Task: estimate the PBEsol result for Ti$_{3}$Co (space group C2/m, No. 12).
Answer: average volume per atom 14.3 Å³ per atom

Q: What does SevenNet-l3i5 (machine-learned potential) give for Zn4S3Te (space group I-42m)?
A: The average volume per atom is 22.4 Å³ per atom.